Compound	Symmetry	Functional	Remark	Result
MgZn2N2	P-3m1	LAK	-	computed smallest direct gap 0.953 eV
Zr4PdAg	I422	HSE06	without LO-TO splitting	highest Γ-point phonon frequency 234 1/cm